DFT results

Formula  Case  Theory  Remark  Harm. freq. [cm^-1]
amorphous SiO2 with 4.1 OH per nm²  band of the rock of CH3 bonded to N (one mode per cell) at the reacting site after the step O-H* + (O)2Hf(NEtMe)2* → (O)3Hf(NEtMe)* + HNEtMe (earlier: Hf(NEtMe)4 binds at O-H and loses NEtMe as HNEtMe, then the grafted group loses NEtMe as HNEtMe to another O-H), 1.5 nm² cell  r2SCAN+rVV10  such values missed their lab check in r2SCAN+rVV10; one small patch, and a learned potential made the glass; the product may have lower forms  1131
β-Si3N4(0001) with 6.0 NH2 and 6.0 NH per nm²  band of the scissor of NH2 bonded to Si (one mode per cell) at the reacting site before the step N-H* + SiHCl3 → N-SiHCl2* + HCl, 1.5 nm² cell  rev-vdW-DF2  such values missed their lab check in r2SCAN+rVV10  1479
Si(001)-(2×1) surface terminated with chlorine except at the reaction site  band of the Si-Cl stretch of Cl bonded to Si (one mode per cell) at the reacting site after the step SiHCl3(g) → SiHCl2* + Cl* (at the two atoms of one dimer (bare Si and bare Si)), 2.4 nm² cell  PBEsol  the product may have lower forms  525